DFT results

Cu2Mo2Te5 in No. 149 by r2SCAN+rVV10 → magnetic moment 0.0 Bohr magnetons per atom
Hf2TiN in Immm, (105) surface by DFT-r2SCAN → WF 3.3 eV
Ta3Ir3Bi2 in P4/nmm by r2SCAN+rVV10 → heat of formation -0.3 eV per atom
NiTeO3 in No. 173 by a test of r2SCAN+U's magnetic order (no splitting calculated) → average altermagnetic spin splitting (HSE06) 0.000 eV
Ti8VCr3Sn4 in No. 215 by DFT-r2SCAN → formation energy ΔE_cp relative to the most competing phases 20 meV atom⁻¹, DOS at the Fermi level 0.41 per eV per atom
Ni6Ga3GeAs2 in No. 31 by DFT-r2SCAN → volume per atom 13 Å³/atom
Hf2FeAl3 in P4332 by DFT-r2SCAN → formation energy ΔE_cp relative to the most competing phases -27 meV atom⁻¹, DOS at the Fermi level 0.56 per eV per atom
Co2BeSi in No. 225, double counting: fixed, bands: r2scan, kelvin: 600 by r2SCAN+DMFT at 600 K with a fixed double counting, paramagnetic → DMFT-calculated electronic gap of the paramagnet 0.0 eV, mass enhancement m*/m from DFT+DMFT 1.31, DMFT Sommerfeld coefficient per mole of formula units 3.5 mJ/(mol K²), largest long-time local moment (z component, paramagnetic DMFT) 0.11 μ_B, max. local √⟨m_z²⟩ (DMFT) 1.26 μ_B